| formula | case | method | remark | reaction energy (from the separated reactants to the adsorbed products, with the surface annealed) [eV] |
|---|---|---|---|---|
| clean Mo(110) | reaction Si(nPr)(OMe)3 → Si(nPr)(OMe)2* + OMe* (Si(nPr)(OMe)3 = trimethoxy(propyl)silane), A = 1.12 nm² per cell | rev-vdW-DF2//r2SCAN+rVV10 | not checked against measurements | -2.73 |